Computed values

Task: estimate the HISS+SOC result for Hf₃TaN (Pm-3m, no. 221).
Answer: computed energy gap 0.00 eV

Task: estimate the r²SCAN result for NaIBr6 (R-3).
Answer: computed energy gap 2.03 eV

Task: estimate the HISS result for Ag₃TeO₄F (P-43m, no. 215).
Answer: computed energy gap 2.42 eV

Q: What does HSE06 give for LiTa2NbO8 (Cm)?
A: The computed energy gap is 3.88 eV.